Calculated properties

crystal, case, functional, shortest bond length from Ni to the ligand's phosphoryl O [Å], longest bond length from Ni to the ligand's phosphoryl O [Å], shortest bond length from Ni to water [Å], longest bond length from Ni to water [Å]
aqueous [Ni(H2PO4)3(H2O)3]⁻, "octahedral, triplet, ligand bound by 3 phosphoryl O, protonated at phosphoryl O ×6; ligand, in any protonation state: phosphate", B3LYP-D4/C-PCM with no outer waters, 2.049, 2.104, 2.112, 2.121